| formula | space group | functional | result |
|---|---|---|---|
| Ru(CO)6(BF4)2 | I4/m | r²SCAN+rVV10 | average volume of ruthenium atoms by Bader partitioning 12.0 Å3; average volume of boron atoms by Bader partitioning 1.0 Å3; average volume of carbon atoms by Bader partitioning 7.9 Å3; average volume of oxygen atoms by Bader partitioning 17.7 Å3; average volume of fluorine atoms by Bader partitioning 14.9 Å3 |
| SnSc4C2Te | No. 187 | r²SCAN | occupied C 2p band centre relative to EF -2.20 eV; occupation n_5s per Te atom 1.7; occupied Te 5s band centre relative to EF -12.07 eV; occupation n_5p per Te atom 4.6; occupied Te 5p band centre relative to EF -3.68 eV |
| Pd8Cu2Se | Immm | r²SCAN | unscreened Drude plasma energy 3.70 eV; minimum unscreened plasma energy over polarizations 3.45 eV; plasmonic quality factor −ε1/ε2 at 633 nm 0.34; solar absorptance of an opaque sample 35 %; luminous transmittance of a 10 nm thick film 25 %; spectral width of the hyperbolic regime 0.00 eV |
| RuCr6Si | No. 200 | r²SCAN | nearest-neighbour spacing d(Cr–Cr) 2.25 Å; dNN(Cr–Si) 2.58 Å; dNN(Cr–Ru) 2.62 Å |